Computed values

r2SCAN meta-GGA run on InO2H in Pmn2_1, orthorhombic finished: n-type DOS effective mass = 0.26 m0, effective density of states for electrons at room temperature = 3.4e+18 per cm³, energy offset of the second conduction band from the first = 4.80 eV, m_h = 2.8 m0, effective hole mass for density of states calculations = 4.5 m0, N_V (300 K) = 2.4e+20 per cm³